Computed values

| Formula | Symmetry | Functional | Remark | Volume [Å³/atom] |
|---|---|---|---|---|
| CaH4O2Br2 | C2/m | MACE-MPA-0 (machine-learned potential) | doubtful | 19.4 |
| CaRu2Ga3 | Cmcm | PET-OMAD-S (machine-learned potential) | - | 17.7 |
| MgCdZnSe3 | P63mc | DFT (r2SCAN) | - | 25.9 |
| TiCu8 | I4/mmm | PET-OMat-S (machine-learned potential) | - | 12.4 |
| SrAgGa6 | P4/mmm | rMS-RPBEl | - | 20.5 |
| Se2PtS6 | C2/m | rev-vdW-DF2 | - | 20.8 |
| Ni3AgC | Pm-3m | DFT (r2SCAN) | doubtful | 11.0 |
| GaAl2B2P5 | Imm2 | PET-MAD-S 1.6 (machine-learned potential) | - | 16.6 |
| ScPdAuAg | I-4m2 | DFT (r2SCAN) | - | 17.0 |
| GdPtSi | I41md | DFT-PBEsol | - | 19.9 |
| La2LuNbO7 | Ama2 | SevenNet-0 (machine-learned potential) | - | 14.4 |
| TaNiPdAu | F222 | BEEF-vdW | - | 15.4 |